DFT results

Compound; Symmetry; Method; Result
Bi2ZrO5; Cmc21; DFT (PBEsol); εs 27.5
K3RbBeSb2; R3m; DFT (PBEsol); "C33 36.67 GPa; C44 3.31 GPa; νH 0.310; aggregate compressional wave velocity VP 2.852 km/s; polycrystalline transverse sound velocity 1.497 km/s; Debye temperature ΘD from the average sound velocity 145.4 K"